With PBEsol on rescaled r2SCAN geometries, we obtain for a neutral missing Ti atom (v_Ti) in AlN2Ti in I4_1/amd (reconstructed configuration, one Al moved to give V_Al + Al_Ti, Ti removed to a reservoir of the pure element) (remark: not checked against measurements) an E_form of 2.95 eV.
Calculations on a neutral C vacancy in VC in Fm-3m (removed C referred to the pure element) with DFT (r2SCAN) (remark: not checked against measurements; run without spin, though r2SCAN would give the crystal moments) yield an E_form of -0.55 eV.